DFT results

With HSE06 ΔSCF on r2SCAN+rVV10 geometries, we obtain for a surface O atom (bonded to H and 2 Hf; donating an H bond to I; 0.1 Å above the adsorbate-free surface's top heavy atom) beside reacted HI (split into I (on Hf) and H (on O)) on bare, unpassivated (-111) surface of the monoclinic polymorph of HfO2 (θ = 0.76 nm⁻²) (remark: its lab check passed, but had no case like this; other products may be lower) a core-level O 1s binding energy (from the vacuum level of the adsorbate-free surface, calibrated to one measured line) of 536.85 eV and a core-level O 1s binding-energy shift (relative to the substrate's own line) of 1.37 eV.
With PBEsol ΔSCF on r2SCAN+rVV10 geometries, we obtain for a surface O atom (bonded to H and 2 Al, and to W of the adsorbate; donating 2 H bonds to O; 0.1 Å below the adsorbate-free surface's top heavy atom; one of 2 alike) beside the adsorbed product of the step O-WCl4* + H2O → O-WCl3(OH)* + HCl (earlier: WCl5 binds at O-H and loses Cl as HCl) on hydroxyl-terminated α-Al2O3(0001) at a bridging OH coverage of 15.3 nm⁻² (θ = 0.73 nm⁻²) (remark: its lab check passed, but had no case like this; the product may have lower forms) a core-level O 1s binding energy (from the vacuum level of the adsorbate-free surface, calibrated to one measured line) of 535.91 eV and a core-level O 1s binding-energy shift (relative to the substrate's own line) of 1.57 eV.
Calculations on an O atom (bonded to H and C; donating an H bond to O) of intact adsorbed tBuCOOH on surface-hydroxylated m-ZrO2(-111) (4.5 OH_br/nm²) (θ = 0.75 nm⁻²) with PBEsol ΔSCF on r2SCAN+rVV10 geometries (remark: its lab check passed, but had no case like this; at best metastable, as a reacted form is lower) yield a core-level O 1s binding energy (from the vacuum level of the adsorbate-free surface, calibrated to one measured line) of 538.10 eV and a core-level O 1s binding-energy shift (relative to the substrate's own line) of 3.27 eV.
Calculations on an O atom (in a molecule with no bond to the surface; bonded to H and Si; accepting 2 H bonds from O, donating an H bond to O) of intact adsorbed SiMe3(OH) on (101) face of alpha-cristobalite SiO2 carrying 4.9 hydroxyls per square nanometre as single silanols (θ = 0.61 nm⁻²) with r2SCAN ΔSCF on r2SCAN+rVV10 geometries (remark: its lab check passed, but had no case like this) yield a core-level O 1s binding energy (from the vacuum level of the adsorbate-free surface, calibrated to one measured line) of 538.06 eV, a core-level O 1s binding-energy shift (relative to the substrate's own line) of 0.09 eV, an initial-state part of the O 1s shift (relative to the substrate's own line) of 0.02 eV and a final-state (screening) part of the O 1s shift (relative to the substrate's own line) of 0.07 eV.
Calculations on an O atom (in C8H21HfO4; bonded to C and Hf; O-C 1.41 Å, O-Hf 1.94 Å; one of 2 alike) of reacted Hf(OEt)4 (turned into C8H21HfO4 (with H from the slab, on Ru)) on Ru(0001)-(1×1)-H with H in all fcc hollows (θ = 0.63 nm⁻²) with PBEsol ΔSCF on r2SCAN+rVV10 geometries (remark: its lab check passed, but had no case like this; other products may be lower) yield a core-level O 1s binding energy (from the Fermi level, calibrated to one measured line) of 530.81 eV.
Calculations on an O atom (bonded to H and C, and to Ti of the surface; donating an H bond to F) of intact adsorbed MeOH on fluorinated anatase TiO2(101), with 5.2 terminal F and 5.2 bridging F per nm² (coverage 0.86 per nm²) with HSE06 ΔSCF on r2SCAN+rVV10 geometries (remark: its lab check passed, but had no case like this) yield a core-level O 1s binding energy (from the vacuum level of the adsorbate-free surface, calibrated to one measured line) of 540.01 eV and a core-level O 1s binding-energy shift (relative to the substrate's own line) of 2.47 eV.
Calculations on a surface O atom (bonded to H and 2 La, and to Al of the adsorbate; donating an H bond to O; 0.2 Å above the adsorbate-free surface's top heavy atom) beside the adsorbed product of the step O-AlEt2* + H2O → O-AlEt(OH)* + C2H6 (earlier: AlEt3 monomer binds at O-H and loses Et as C2H6) on hexagonal La2O3(0001) hydroxylated to 10.0 OH groups/nm² (θ = 0.83 nm⁻²) with HSE06 ΔSCF on r2SCAN+rVV10 geometries (remark: its lab check passed, but had no case like this; one of several forms of this termination; the surface is metastable, as it has a lower form; the product may have lower forms; a little less sure, as it converged slowly) yield a core-level O 1s binding energy (from the vacuum level of the adsorbate-free surface, calibrated to one measured line) of 535.26 eV.
With HSE06 ΔSCF on r2SCAN+rVV10 geometries, we obtain for an O atom (bonded to H and O, and to In of the surface) of intact adsorbed H2O2 on clean InP(110) (θ = 0.68 nm⁻²) (remark: its lab check passed, but had no case like this; at best metastable, as a reacted form is lower; less sure, as electrons probably drifted into a level that the hole pulls down) a core-level O 1s binding energy (from the vacuum level of the adsorbate-free surface, calibrated to one measured line) of 538.84 eV.
With HSE06 ΔSCF on r2SCAN+rVV10 geometries, we obtain for a surface O atom (bonded to 3 Zn, and to Si of the adsorbate; 0.1 Å above the adsorbate-free surface's top heavy atom) beside the adsorbed product of the step SiH(NMe2)3 → SiH(NMe2)2* + NMe2* on wurtzite (B4) ZnO with a bare (10-10) surface (θ = 0.75 nm⁻²) (remark: its lab check passed, but had no case like this; the product may have lower forms) a core-level O 1s binding energy (from the vacuum level of the adsorbate-free surface, calibrated to one measured line) of 536.80 eV and a core-level O 1s binding-energy shift (relative to the substrate's own line) of 1.43 eV.
With PBEsol ΔSCF on r2SCAN+rVV10 geometries, we obtain for a surface O atom (bonded to 2 H and Ga; donating an H bond to Br; 0.2 Å below the adsorbate-free surface's top heavy atom) beside reacted HBr (split into Br (on Ga) and H (on O)) on OH-covered β-Ga2O3(010) (terminal hydroxyl density 5.8 nm⁻², bridging hydroxyl density 5.8 nm⁻²) (θ = 0.73 nm⁻²) (remark: its lab check passed, but had no case like this; other products may be lower) a core-level O 1s binding energy (from the vacuum level of the adsorbate-free surface, calibrated to one measured line) of 539.14 eV and a core-level O 1s binding-energy shift (relative to the substrate's own line) of 3.37 eV.
Calculations on a surface O atom (bonded to Ga, and to Hf of the adsorbate; 0.3 Å below the adsorbate-free surface's top heavy atom) beside the adsorbed product of the step O-H* + O-Hf(NEtMe)3* → (O)2Hf(NEtMe)2* + HNEtMe (earlier: Hf(NEtMe)4 binds at O-H and loses NEtMe as HNEtMe) on OH-terminated amorphous InGaZnO4 (6.9 OH nm⁻²) (θ = 0.86 nm⁻²) with HSE06 ΔSCF on r2SCAN+rVV10 geometries (remark: its lab check passed, but had no case like this; one small patch, and a learned potential made the glass; the surface is metastable, as it has a lower form; the product may have lower forms) yield a core-level O 1s binding energy (from the vacuum level of the adsorbate-free surface, calibrated to one measured line) of 534.45 eV and a core-level O 1s binding-energy shift (relative to the substrate's own line) of -0.09 eV.